Simulation summary

| formula | symmetry | case | theory | remark | result | measured |
|---|---|---|---|---|---|---|
| trigonal Y6RuIn2 | P31m | - | BLYP | - | density of electronic states g(E) within roughly 0.4 eV on either side of the Fermi level 1.269 states/eV per atom | - |
| tetragonal BaRh2Zn2 | I4/mmm | (100) slab, slab thickness = 11.2 Å | HSE06 | - | calculated band-gap energy 0.00 eV | - |
| hexagonal Ti2PdN | P63/mmc | (11-20) slab, slab thickness = 7.4 Å | r²SCAN | - | mean nearest-neighbour distance 2.174 Å; slab thickness between the outermost nuclei 5.881 Å; closest atom–atom distance 1.934 Å | - |
| BaTa2O6 | P-31m | Ru substituting for Ta, 16.7% Ru | vdW-DF2 | - | total spin magnetic moment of the cell 3 μ_B; maximum local spin moment 1.934 μ_B | - |
| Cu2HgSnSTe3 | Cm | In substituting for Hg, 1 in 4 | WC | - | density of electronic states g(E) within roughly 0.4 eV on either side of the Fermi level 0.208 states/eV per atom | - |
| orthorhombic Al2O3 | Pbcn | - | r2SCAN+rVV10 | - | calculated largest eigenvalue gap in the neighborhood of the Fermi level 6.577 eV; calculated gap between the highest occupied and lowest unoccupied levels 6.577 eV | Al2O3 (sapphire, R-3c): band gap 9.0 eV (300 K) |
| tetragonal TaRhNiZn | I-4m2 | (100) slab, slab thickness = 3.9 Å | r2SCAN+rVV10 | - | density of electronic states g(E) within roughly 0.2 eV on either side of the Fermi level 0.562 states/eV per atom | - |
| CaPtP | P213 | - | PBEsol | - | density of electronic states g(E) within roughly 0.4 eV on either side of the Fermi level 0.333 states/eV per atom; isotropic shear modulus μ (Hill approximation) 32.94 GPa; VRH Young's modulus 89.05 GPa; single-crystal elastic constant C11 133.5 GPa; single-crystal elastic constant C12 83.56 GPa; single-crystal elastic constant C44 39.65 GPa | - |
| orthorhombic Fe2Co2PtNi3 | Pmm2 | neutral vacant cobalt site (Va(Co)) (next to 2 Co, 4 Fe, 4 Ni and 2 Pt), pure-element reservoirs, 32-atom supercell | r2SCAN+rVV10 | - | formation enthalpy 1.85 eV | - |
| hexagonal CmCl3 | P63/m | - | r²SCAN | - | net magnetization 1.75 Bohr magnetons per atom | - |
| SrPdAuSi2 | I-4m2 | - | PBEsol+DMFT | - | maximum PM-phase persistent d-shell moment 0.024 μ_B; highest instantaneous on-site magnetic moment of the d electrons 0.676 μ_B | - |
| Y8Te | P-62m | neutral Xe interstitial, 27-atom cell | r²SCAN | - | largest displacement of a host atom 0.491 Å | - |
| hexagonal Sc6ZnTe2 | P-62m | (10-10) slab, slab thickness = 13.3 Å | BEEF-vdW | doubtful: it includes the strain energy of another functional's geometry | E_surf 0.90 J m⁻² | - |
| tetragonal Ca3Pd4Al4 | I-42m | neutral vacant aluminum site (Va(Al)), 33 atoms per supercell | HSE06 | - | density of electronic states g(E) within roughly 0.4 eV on either side of the Fermi level 0.391 states/eV per atom | - |
| monoclinic Al5NAs4 | Cm | - | PBEsol | without LO-TO splitting | top zone-centre optical mode 647 cm-1 | - |
| hexagonal BaNi2Si | P63/mmc | - | r²SCAN | - | V/N 19.7 Å3/atom | - |
| Ga8Te3S5 | P1 | Se substituting for S (site 4 of 5), 1 in 10 | CAM-B3LYP | - | calculated largest eigenvalue gap in the neighborhood of the Fermi level 3.609 eV; calculated gap between the highest occupied and lowest unoccupied levels 3.609 eV | - |
| IrZn8 | - | slab cut parallel to the (100) plane, thickness ≈ 8 Å, indexed as {110} in the underlying cubic cell | HSE06 | - | WF 3.79 eV | - |
| cubic LiSr2RuO6 | Fm-3m | neutral vacant ruthenium site (Va(Ru)), 40 atoms per supercell | OFR2 | - | density of electronic states g(E) within roughly 0.4 eV on either side of the Fermi level 0.645 states/eV per atom | - |
| orthorhombic Ca2GeS4 | Fddd | (001) slab, slab thickness = 3.8 Å | r²SCAN | - | EA 3.40 eV | - |
| tetragonal ZrPd6Sb | P4/mmm | - | HSEsol | - | V/N 15.6 Å3/atom | - |
| antiferrodistortive SrTiO3 | - | strontium-site rhodium (Rh(Sr)), substitution level 1/8 | PBEsol | - | substitution energy E_sub 9.31 eV | - |
| tetragonal CaIrAl4Si2 | P4/mmm | neutral iridium on the aluminum site (Ir(Al)), pure-element reservoirs, 32-atom supercell | r2SCAN+SOC | doubtful: it includes the strain energy of another functional's geometry | formation enthalpy 0.15 eV | - |
| rhombohedral CsRb2Au3As2 | R-3m | - | HSE06 | - | lattice parameter along the a axis 6.493 Å; lattice parameter c 20.88 Å; theoretical density 6.826 g/cc; mean nearest-neighbour distance 2.929 Å; As–neighbour distance averaged over the 3 closest atoms 2.497 Å | - |
| GaAlSb2 | I-42d | - | PET-OMAD-S+D3(BJ) (machine-learned potential) | - | isotropic shear modulus μ (Hill approximation) 28.19 GPa; VRH Young's modulus 72.20 GPa; single-crystal elastic constant C11 79.38 GPa; single-crystal elastic constant C12 42.54 GPa; single-crystal elastic constant C13 42.54 GPa; single-crystal elastic constant C33 79.44 GPa | - |
| Mg2Si | Fm-3m | Pb substituting for Mg, 1 in 16 | SCAN+rVV10 | - | calculated gap between the highest occupied and lowest unoccupied levels 0.000 eV | - |
| tetragonal MoSi7C8 | I-4m2 | silicon-site gallium (Ga(Si)) (site 2 of 2), substitution level 1/14 | r²SCAN | - | density of electronic states g(E) within roughly 0.4 eV on either side of the Fermi level 0.086 states/eV per atom; spin polarization around the Fermi energy 96.26 %; total spin magnetic moment of the cell 3 μ_B; maximum local spin moment 0.891 μ_B | - |
| hexagonal SrPt2Ge | P63/mmc | - | MS-B86bl | - | density of electronic states g(E) within roughly 0.2 eV on either side of the Fermi level 0.472 states/eV per atom | - |
| triclinic Hf2Pt4Se8Te3S | P1 | - | rev-vdW-DF2 | doubtful: the cell and its end members may not have kept one structure | ΔH_mix relative to HfPt2Se4Te2 (Cm) and HfPt2Se4S2 (Cm) 25.86 meV per atom | - |
| orthorhombic TiV2Mn | Immm | (100) slab, slab thickness = 7.3 Å | r²SCAN | doubtful | density of electronic states g(E) within roughly 0.2 eV on either side of the Fermi level 0.964 states/eV per atom; spin polarization around the Fermi energy 18.00 %; maximum local spin moment 3.979 μ_B | - |
| trigonal Fe6Ga2B | P31m | neutral vacant iron site (Va(Fe)) (9-fold site), pure-element reservoirs, 27-atom supercell | r²SCAN | - | formation enthalpy 1.27 eV | - |
| cubic MgPtPdAl | F-43m | (110) slab, slab thickness = 8.7 Å | PBEsol | - | WF 4.49 eV | - |